Computed values

Q: What does optB86b-vdW give for AsTeS2 (P1) (remark: doubtful)?
A: The hole eff. mass (directional harmonic avg.) is 0.383 mₑ.

Task: estimate the PBEsol0 result for F6 Fe1 In1 (P-1, #2).
Answer: bulk modulus B$_{0}$ 17 GPa

Task: estimate the r²SCAN+rVV10 result for Al2 Cu1 Ni1 (R3m, #160).
Answer: theoretical electronic band gap 0.0 eV

Q: What does r2SCAN give for Br2 F4 Rb2 S1 (I4/mmm, #139) (remark: doubtful)?
A: The hole eff. mass (directional harmonic avg.) is 0.609 mₑ.

Task: estimate the AM05 result for Cr3 Ti1 W2 (Amm2, #38).
Answer: electronic density of states near the Fermi level (within about 0.2 eV) 0.555 states/eV per atom

Task: estimate the r²SCAN+D3(BJ) result for Mo3 S4 Se1 Te1 (Cm, #8) (at 4 GPa).
Answer: volume 18 Å3/atom

Q: What does HSE06 give for Al1 Co2 Si2 (P-3m1, #164)?
A: The lowest zone-center optical phonon frequency (negative if imaginary) is 233.4 cm-1.

Q: What does PBEsol give for Al4 Ge1 P4 Si3 (Cm, #8)?
A: The estimated Vickers hardness (empirical correlation) is 7.265 GPa, the polycrystalline longitudinal sound velocity is 7.574 km s⁻¹, the v$_{t}$ (polycrystal) is 4.298 km s⁻¹ and the Θ$_{D}$ (elastic) is 518.6 K.

Q: What does r²SCAN+rVV10 give for Cd6 Mg1 Se6 Te1 (R3m, #160)?
A: The theoretical lowest direct bandgap is 0.935 eV.

Q: What does r2SCAN give for Ag1 Ga1 Sc1 Sn1 (Pmmm, #47)?
A: The unit cell dimension a is 4.155 Å, the b lattice parameter is 4.316 Å, the lattice constant c is 4.341 Å, the calculated density is 7.281 g cm⁻³ and the mean nearest-neighbour distance is 2.995 Å.

Task: estimate the PBEsol+D3(BJ) result for Cd2 Mg1 Se1 Te3 Zn1 (Cm, #8) (remark: doubtful: it includes the strain energy of another functional's geometry).
Answer: heat of formation -0.4 eV/atom

Task: estimate the r2SCAN result for As2 B4 P1 Sb1 (Pmm2, #25).
Answer: volume 14 Å3/atom

Q: What does r2SCAN give for Co5 Ir1 Nb2 (Amm2, #38)?
A: The electron-phonon coupling constant λ is 0.227 and the mean free path of electrons at 300 K is 9.183 nm.

Q: What does r²SCAN+rVV10+SOC give for Sn3Pb2Si3 (Amm2) (at 3 GPa)?
A: The electronic density of states near the Fermi level (within about 0.2 eV) is 0.091 states/eV per atom.

Task: estimate the r2SCAN result for CoB (Pnma) (+0.8% biaxial strain in the (001) plane).
Answer: longest B bond length in the first coordination shell 2.143 Å and strain along the (001) plane normal -0.652 %

Q: What does r²SCAN+rVV10 give for Cd1 Pb1 S1 Se1 (P-6m2, #187)?
A: The calculated density is 7.292 g cm⁻³, the mean nearest-neighbour distance is 2.866 Å, the unit cell dimension a is 4.029 Å, the lattice constant c is 13.95 Å and the mean bond length between the Cd site and its 7 nearest neighbours is 2.851 Å.

Q: What does PBEsol give for SnGe5Si2 (Cmm2) (+1.5% biaxial strain in the (001) plane)?
A: The volume is 24 Å3/atom.

Q: What does MACE-MPA-0 (machine-learned potential) give for Mn4 Ni1 Pd3 (P4/mmm, #123)?
A: The volume is 15 Å3/atom.

Task: estimate the r²SCAN-L result for C2 Ge1 Si8 Sn1 (Cm, #8).
Answer: theoretical electronic band gap 0.0 eV

Q: What does r2SCAN give for Ac1 Cl1 S1 (F-43m, #216)?
A: The volume is 29 Å3/atom.

Task: estimate the CHGNet 0.3.0 (machine-learned potential) result for Ag1 Cu4 Pt4 Ti1 (Pmmm, #47) (-3% biaxial strain in the (100) plane).
Answer: energy relative to the unstrained structure 12.49 meV atom⁻¹ and half-trace of the in-plane stress tensor (compression negative) -4.406 GPa

Q: What does HSE12s give for Hf1 Pd1 (P2$_{1}$/m, #11)?
A: The theoretical electronic band gap is 0.0 eV.

Task: estimate the PBEsol result for N5 Nb2 Ta2 V1 (P-6m2, #187).
Answer: electronic density of states near the Fermi level (within about 0.2 eV) 0.110 states/eV per atom, Hill-averaged shear modulus G$_{H}$ 239.8 GPa, aggregate Young's modulus Y (VRH) 584.5 GPa, C11 627.8 GPa, C12 213.3 GPa and C13 150.6 GPa

Q: What does r2SCAN give for Si1 Sr1 Zn1 (I4$_{1}$md, #109) (remark: doubtful)?
A: The ρλ figure of merit for c-axis transport is 196.6 10⁻¹⁶ Ω m².

Task: estimate the HSE06 result for Nb1 Pd2 Ti1 (P4/mmm, #123).
Answer: bulk modulus B$_{0}$ 188 GPa

Q: What does HSE06 give for C4 Si1 Ta1 Ti6 (P-6m2, #187)?
A: The electronic density of states near the Fermi level (within about 0.4 eV) is 0.362 states/eV per atom.

Q: What does LDA give for Ag1 Au1 In2 Pd1 (P3m1, #156)?
A: The electronic density of states near the Fermi level (within about 0.2 eV) is 0.375 states/eV per atom.

Q: What does SCAN+rVV10 give for AgAuAl2Se4 (I-4)?
A: The conduction-band effective mass is 0.12 mₑ.

Q: What does PBEsol give for RbSrMg4 (F-43m) (remark: without LO-TO splitting)?
A: The top zone-centre optical mode is 214 cm-1.

Task: estimate the PBEsol result for Ba2In2O5 (I-42m).
Answer: lowest zone-center optical phonon frequency (negative if imaginary) 96.27 cm-1, mean clamped-ion dielectric constant 4.625, directionally averaged long-wavelength refractive index 2.151 and signed birefringence (n$_{ε}$ − n$_{ω}$) -0.025

Task: estimate the optB88-vdW result for Cu4 Si1 (I4/m, #87) (+0.75% uniaxial strain along [001]).
Answer: electronic density of states near the Fermi level (within about 0.2 eV) 0.266 states/eV per atom, energy relative to the unstrained structure 0.199 meV atom⁻¹ and uniaxial tensile stress (negative in compression) 0.748 GPa

Q: What does r2SCAN give for Ir1 Na1 S2 (R-3m, #166)?
A: The hole eff. mass (directional harmonic avg.) is 0.946 mₑ.